Simulation summary

Q: What does r²SCAN+U+rVV10 shifted to the HSE06 gap give for monoclinic Fe2PoCl8 in C2/m?
A: The n_∞ is 2.06, the electronic part of the relative permittivity (ε_el) is 4.23, the 589 nm refractive index is 2.20, the birefringence in the long-wavelength limit is 0.147, the optical anisotropy Δn (589 nm) is 0.220 and the direct absorption onset at α = 1 μm⁻¹ is 2.49 eV.